Simulation summary

HSE06 on r2SCAN geometries gives a Zn atom (bonded to 4 O; 3.77 Å from the defect) at interstitial H (charge -1; as a hydroxyl; nearest metals Zn at 2.3 Å, In at 2.5 Å, In at 2.6 Å, In at 3.0 Å and Ga at 3.5 Å) in a-InGaZnO₄ at a low density of 5.53 g/cm³ (remark: such values missed their lab check; a learned potential made the glass; metals trap two of the electrons, and in HSE06 such forms are almost never as stable as charge +1; includes a lasting rearrangement of the glass) a ⁶⁷Zn NMR quadrupolar coupling parameter C_Q of 42.7 MHz.